First-principles data

We ran DD-RSH-CAM on silver incorporated on the gallium sublattice in indium gallium zinc oxide [R3m, rhombohedral] and found that its nearest-neighbor Ag-O distance (charge state 0) is 1.94 Å, its off-center displacement of Ag (charge state 0) is 0.02 Å, its nearest-neighbor Ag-O distance (charge state -1) is 2.08 Å, its off-center displacement of Ag (charge state -1) is 0.04 Å, its nearest-neighbor Ag-O distance (charge state -2) is 2.23 Å and its off-center displacement of Ag (charge state -2) is 0.09 Å.